Within LAK on r²SCAN geometries, an O vacancy (charge +1; the missing O was bonded to 2 In and 1 Ga; nearest metals Ga at 1.9 Å, In at 2.0 Å, In at 2.5 Å, Ga at 3.3 Å and In at 3.7 Å) in amorphous InGaZnO4 of low density (4.75 g/cm³) (remark: not checked against measurements; a learned potential made the glass; this form is never the stable one in HSE06) is found to have a standard deviation of the full EPR spectrum due to In, Ga and H hyperfine splittings of 243.0 mT, a residual In, Ga and H hyperfine-induced ESR width without the dominant nucleus (SD of the full spectrum about its centre) of 19.7 mT and a PR_spin (fraction of cell, ≈170 atoms) of 0.053.